* bare α-quartz SiO2(0001), closed by siloxane bridges, etch step (*O)4Si + HF(g) + HF(g) → (*O)3SiF + *OH + HF(g) (HF breaking the Si-O back bond, with a second HF as the proton's relay), supercell cross-section 1.44 nm²: rev-vdW-DF2//r2SCAN+rVV10 (remark: not checked against measurements; includes a rearrangement after desorption) desorption energy E$_{des}$ of the volatile product -0.35 eV
* dimer-reconstructed Si(100)-(2×1) surface with each dimer atom capped by one Cl, etch step (*Si)SiCl3 + *Si-Cl → *Si-*Si + SiCl4(g) (SiCl4 leaving, with a neighbour's Cl; once the site has reacted with 2 Cl2), 1.18 nm^2 surface supercell: RPBE//r2SCAN+rVV10 (remark: r2SCAN+rVV10 missed its lab check on desorption; a better way to the gas may need less; includes the strain of a crowded layer) desorption energy of the volatile product -0.58 eV